DFT results

We ran PBEsol on Fe3Co4Pt (Cmmm) and found that its longest distance from Pt to its first shell of neighbours is 2.687 Å.
When CoPt2Ni3 (Cm) (+1.6% (100) biaxial strain) is calculated with PBEsol, the longest distance from Pt to its first shell of neighbours is 2.703 Å and the strain normal to the (100) plane is -1.986 %.
When MnCoPtNi (Pmmm) (-0.75% (100) biaxial strain) is calculated with PBEsol, the longest distance from Pt to its first shell of neighbours is 2.568 Å and the strain normal to the (100) plane is 0.744 %.
We ran PBEsol on FePd2Pt (Pmmm) (-0.8% axial strain in the [010] direction) and found that its longest distance from Pt to its first shell of neighbours is 2.736 Å and its mean transverse strain is 0.322 %.